Calculated properties

r2SCAN+rVV10//rev-vdW-DF2 predicts that the reaction Ru(PhEt)(chd)* → Ru(chd)* + PhEt* on Ru(0001) precovered with 1.3 PhEt per nm² (1.59 nm² cell, PhEt: ethylbenzene, chd: 1,3-cyclohexadiene) (remark: the same calculation in rev-vdW-DF2 missed its lab check on clean surfaces' barriers; the clean surface's value is doubtful; the saddle is mainly another motion than the bond's breaking) has an energy of the transition state less that on the clean surface, both relative to the gas of 0.48 eV.
r2SCAN+rVV10//rev-vdW-DF2 gives the reaction MoH2Cp2* → MoHCp2* + H* on Mo(110) precovered with 4.6 NH per nm² (1.75 nm² cell) (remark: the same calculation in rev-vdW-DF2 missed its lab check on clean surfaces' barriers; the clean surface's value is doubtful) an energy of the transition state less that on the clean surface, both relative to the gas of 0.62 eV.